When interstitial O near the interface of monoclinic ZrO2(001) on amorphous SiO2 (2.4 Å into the monoclinic ZrO2 from interface 1, bonded to 1 O at charge +2, bonded to 1 Si + 1 Zr at charge -2) is calculated with hybrid DFT (HSE06) (remark: one site in one model; a metastable level; includes a wider rearrangement of the stack; the defect moves or rebonds away from this site; not converged with the cell's size; its depth differs with its charge; this method missed its lab check), the transition level above valence band of monoclinic ZrO2 (+2/+1) is 3.36 eV, the transition level below conduction band of monoclinic ZrO2 (+2/+1) is 1.85 eV, the transition level above valence band of amorphous SiO2 (+2/+1) is 3.89 eV and the transition level below conduction band of amorphous SiO2 (+2/+1) is 3.58 eV.